When orthorhombic K4SnO3 [Pbca, orthorhombic] is calculated with r²SCAN, the electrons per atom (filled shells, O 2p) is 5.2 and the band centre from the valence band top (filled shells, O 2p) is -1.99 eV.
When Ba2YCrO6 [Fm-3m] is calculated with r2SCAN+U, the electrons per atom (filled shells, Ba 5p) is 5.9, the band centre from the valence band top (filled shells, Ba 5p) is -10.94 eV, the electrons per atom (filled shells, Y 4d) is 1.4, the band centre from the valence band top (filled shells, Y 4d) is -2.86 eV, the electrons per atom (filled shells, Cr 3d) is 3.9 and the band centre from the valence band top (filled shells, Cr 3d) is -3.73 eV.
We ran r2SCAN+rVV10 on Ba2MgBiAs [Cmc21] and found that its electrons per atom (filled shells, Ba 5p) is 6.0, its band centre from the valence band top (filled shells, Ba 5p) is -13.59 eV, its electrons per atom (filled shells, Bi 6s) is 1.8, its band centre from the valence band top (filled shells, Bi 6s) is -9.90 eV, its electrons per atom (filled shells, Bi 6p) is 4.9 and its band centre from the valence band top (filled shells, Bi 6p) is -1.38 eV.
We ran r2SCAN+U on tetragonal AlCrSbO6 [P42nm, tetragonal] and found that its electrons per atom (filled shells, Sb 5p) is 1.1, its band centre from the valence band top (filled shells, Sb 5p) is -5.25 eV, its electrons per atom (filled shells, O 2p) is 5.0 and its band centre from the valence band top (filled shells, O 2p) is -3.14 eV.